Calculated properties

| crystal | system | theory | remark | result |
|---|---|---|---|---|
| rearranged form of fluorinated wurtzite ZnO(10-10), with F | recoil ejection of F from the surface, one trajectory with 6.042 eV imparted along the outward normal to the topmost atom, F, held to the surface by 2 F-Zn bonds, 1.34 nm² surface cell at 0 K | r2SCAN molecular dynamics | - | surface-normal KE of F (t = 7.07 fs) 5.04 eV; surface-normal KE of F (t = 15.2 fs) 3.47 eV; surface-normal KE of F (t = 23.36 fs) 2.41 eV; surface-normal KE of F (t = 35.31 fs) 1.62 eV; surface-normal KE of F (t = 49.54 fs) 1.21 eV |
| reconstruction of clean monoclinic HfO2(001) in which 2 F were then put in place of O at 5.7 per nm² | recoil ejection of F from the surface, single recoil event of 8.017 eV, outermost F knocked outward at 0° to the surface normal, 1 F-Hf bond to the substrate, 1.06 nm² supercell at 0 K | r2SCAN molecular dynamics | the fragment may still share charge with the slab where its flight was stopped | surface-normal KE of F (t = 6.17 fs) 6.56 eV; surface-normal KE of F (t = 13.24 fs) 4.72 eV; surface-normal KE of F (t = 20.08 fs) 3.58 eV; surface-normal KE of F (t = 29.55 fs) 2.66 eV; surface-normal KE of F (t = 40.37 fs) 2.08 eV; surface-normal KE of F (t = 50.21 fs) 1.85 eV |